DFT results

compound, space group, system, theory, result, lab value
orthorhombic Nb, #70, "biaxial ε∥ = +1.5%, (010) plane", PBEsol, lattice constant a 2.774 Å; lattice constant b 5.241 Å; cell length c 9.929 Å; theoretical density 8.551 g cm⁻³; nearest-neighbor distance averaged over all atoms 2.774 Å; distance from niobium to the closest atom in its first coordination shell 2.774 Å, "unstrained Nb (bc cubic, Im-3m): density 8.57 g/cm³ (293 K)"
La2InGa, P4/mmm, -, r2SCAN, lattice constant a 3.846 Å; cell length c 7.805 Å; theoretical density 6.650 g cm⁻³; nearest-neighbor distance averaged over all atoms 3.315 Å, -
monoclinic Ga3Al2Bi3Sb2, #5, -, r2SCAN, lattice constant a 14.02 Å; lattice constant b 6.274 Å; cell length c 9.918 Å; theoretical density 6.099 g cm⁻³; nearest-neighbor distance averaged over all atoms 2.693 Å; conventional-cell β 135.0 °, -
cubic HfAg3S4, #215, -, r2SCAN, lattice constant a 6.109 Å; theoretical density 4.590 g cm⁻³; nearest-neighbor distance averaged over all atoms 2.461 Å, -
tetragonal Ru2NiAl2, #107, -, r2SCAN, lattice constant a 2.955 Å; cell length c 14.64 Å; theoretical density 8.175 g cm⁻³; nearest-neighbor distance averaged over all atoms 2.534 Å; average distance from Ni to its 14 nearest neighbors 2.710 Å, -
tetragonal Ti5Mo3, #123, -, r2SCAN, lattice constant a 3.225 Å; cell length c 12.52 Å; theoretical density 6.724 g cm⁻³; nearest-neighbor distance averaged over all atoms 2.683 Å, -
Ba3Au2Zn2As4, P-3m1, +3% uniaxial strain along [1-100], r2SCAN, lattice constant a 4.570 Å; cell length c 16.56 Å; theoretical density 6.994 g cm⁻³; nearest-neighbor distance averaged over all atoms 2.786 Å; distance from arsenic to the closest atom in its first coordination shell 2.533 Å; maximum first-shell bond length around arsenic 2.773 Å, -
orthorhombic ScIrGa2, #63, +3% [010] uniaxial strain, r2SCAN, lattice constant a 4.185 Å; lattice constant b 9.926 Å; cell length c 6.488 Å; theoretical density 9.281 g cm⁻³; nearest-neighbor distance averaged over all atoms 2.615 Å; distance from gallium to the closest atom in its first coordination shell 2.540 Å, -
AlInGa2As3Sb, Amm2, -, r2SCAN, lattice constant a 4.158 Å; lattice constant b 8.367 Å; cell length c 11.84 Å; theoretical density 5.063 g cm⁻³; nearest-neighbor distance averaged over all atoms 2.529 Å; distance from indium to the closest atom in its first coordination shell 2.590 Å, -
wurtzite BeO, -, -, r2SCAN, lattice constant a 2.694 Å; cell length c 4.376 Å; theoretical density 3.019 g cm⁻³; nearest-neighbor distance averaged over all atoms 1.645 Å; distance from oxygen to the closest atom in its first coordination shell 1.645 Å; maximum first-shell bond length around oxygen 1.654 Å, "a = 2.698, c = 4.377 Å (alpha, 298 K), density 3.02 g/cm³ (wurtzite, ceramic, 298 K)"
trigonal In5AlP4As2, #156, -, HSE06, lattice constant a 4.164 Å; cell length c 20.51 Å; theoretical density 4.717 g cm⁻³; nearest-neighbor distance averaged over all atoms 2.524 Å; distance from arsenic to the closest atom in its first coordination shell 2.521 Å; maximum first-shell bond length around arsenic 2.653 Å, -
rhombohedral La2NiGa, #160, -, r2SCAN, lattice constant a 4.420 Å; cell length c 17.58 Å; theoretical density 6.804 g cm⁻³; nearest-neighbor distance averaged over all atoms 2.782 Å, -